Within HSE06, Sc3AsS2 (Immm) is found to have an elastic Debye temperature of 498.2 K.

Within HSE06, trigonal ordered ZnS₀.₂₅Se₀.₇₅ (P3m1, no. 156) is found to have a calculated band gap of 2.45 eV.